- GaIn3As2Sb2 in #25: LDA G_VRH 25.52 GPa, polycrystalline Young's modulus (Hill) 66.16 GPa, Poisson's ratio from the Hill-averaged bulk and shear moduli 0.296, empirically predicted hardness HV 3.854 GPa, aggregate compressional wave velocity VP 3.918 km s⁻¹, polycrystalline transverse sound velocity 2.108 km s⁻¹
- Al2Ni5Fe in #139: EAM (force field) G_VRH 36.88 GPa, polycrystalline Young's modulus (Hill) 98.00 GPa, elastic stiffness constant C11 156.3 GPa, elastic stiffness constant C12 42.84 GPa, elastic stiffness constant C13 85.16 GPa, elastic stiffness constant C33 118.9 GPa
- Nb6NiAu in Pm-3: SevenNet-l3i5 (machine-learned potential) G_VRH 46.99 GPa, polycrystalline Young's modulus (Hill) 130.2 GPa, elastic stiffness constant C11 291.9 GPa, elastic stiffness constant C12 139.0 GPa, elastic stiffness constant C44 33.55 GPa, Poisson's ratio from the Hill-averaged bulk and shear moduli 0.386
- TaPdHg2 in P4/mmm: PET-OMat-S (machine-learned potential) G_VRH 32.27 GPa, polycrystalline Young's modulus (Hill) 89.27 GPa, elastic stiffness constant C11 151.0 GPa, elastic stiffness constant C12 122.7 GPa, elastic stiffness constant C13 114.4 GPa, elastic stiffness constant C33 142.7 GPa
- MoZrTi2Se8 in #10: r2SCAN+rVV10 (remark: doubtful) G_VRH 24.07 GPa, polycrystalline Young's modulus (Hill) 58.99 GPa, Poisson's ratio from the Hill-averaged bulk and shear moduli 0.226
- RhFeTi4 in #123: PET-OMat-S (machine-learned potential) G_VRH 66.23 GPa, polycrystalline Young's modulus (Hill) 173.3 GPa, elastic stiffness constant C11 261.5 GPa, elastic stiffness constant C12 88.17 GPa, elastic stiffness constant C13 109.6 GPa, elastic stiffness constant C33 222.1 GPa
- Al3CoAg2 in #156: EAM (force field) (remark: doubtful: it relaxed to a cell whose proportions differ from the given one's by over 8%) G_VRH 34.22 GPa, polycrystalline Young's modulus (Hill) 92.91 GPa, elastic stiffness constant C11 180.4 GPa, elastic stiffness constant C12 99.45 GPa, elastic stiffness constant C13 71.47 GPa, elastic stiffness constant C33 145.4 GPa
- Ni4PdCo in #6: EAM (force field) G_VRH 65.28 GPa, polycrystalline Young's modulus (Hill) 173.4 GPa, Poisson's ratio from the Hill-averaged bulk and shear moduli 0.328, aggregate compressional wave velocity VP 5.196 km s⁻¹, polycrystalline transverse sound velocity 2.627 km s⁻¹, Debye temperature from elastic constants 386.2 K
- LuYSrF8 in #15: PET-MAD-S 1.6 (machine-learned potential) G_VRH 33.89 GPa, polycrystalline Young's modulus (Hill) 90.56 GPa, highest Γ-point phonon frequency of the simulation cell 498.8 cm^-1, ΔE vs. C2 order -0.708 meV per atom, Poisson's ratio from the Hill-averaged bulk and shear moduli 0.336, aggregate compressional wave velocity VP 4.832 km s⁻¹
- SrLa2NbO6 in R-3: SevenNet-l3i5 (machine-learned potential) G_VRH 33.08 GPa, polycrystalline Young's modulus (Hill) 86.95 GPa, elastic stiffness constant C11 168.2 GPa, elastic stiffness constant C12 81.34 GPa, elastic stiffness constant C13 48.81 GPa, elastic stiffness constant C33 78.70 GPa
- RuPd3Te6 in #8: MACE-MPA-0 (machine-learned potential) G_VRH 12.95 GPa, polycrystalline Young's modulus (Hill) 35.12 GPa, Poisson's ratio from the Hill-averaged bulk and shear moduli 0.356, aggregate compressional wave velocity VP 2.704 km s⁻¹, polycrystalline transverse sound velocity 1.280 km s⁻¹, Debye temperature from elastic constants 146.8 K
- NOBr in #62: LDA G_VRH 10.62 GPa, polycrystalline Young's modulus (Hill) 27.90 GPa, Poisson's ratio from the Hill-averaged bulk and shear moduli 0.313
- RhCrCoSe4 in #8: PET-OMat-S (machine-learned potential) G_VRH 37.22 GPa, polycrystalline Young's modulus (Hill) 96.24 GPa, Poisson's ratio from the Hill-averaged bulk and shear moduli 0.293, aggregate compressional wave velocity VP 4.230 km s⁻¹, polycrystalline transverse sound velocity 2.289 km s⁻¹, Debye temperature from elastic constants 291.9 K
- Li4SrGe3 in #123: MACE-MPA-0 (machine-learned potential) G_VRH 15.52 GPa, polycrystalline Young's modulus (Hill) 38.36 GPa, elastic stiffness constant C11 46.14 GPa, elastic stiffness constant C12 19.03 GPa, elastic stiffness constant C13 14.62 GPa, elastic stiffness constant C33 33.22 GPa
- Cs2GeBr4 in #139: WC G_VRH 7.22 GPa, polycrystalline Young's modulus (Hill) 19.25 GPa, elastic stiffness constant C11 46.29 GPa, elastic stiffness constant C12 5.96 GPa, elastic stiffness constant C13 8.57 GPa
- MoW3S6Se2 in #156: rVV10 G_VRH 36.83 GPa, polycrystalline Young's modulus (Hill) 90.98 GPa, elastic stiffness constant C11 208.6 GPa, elastic stiffness constant C12 49.25 GPa, elastic stiffness constant C13 13.13 GPa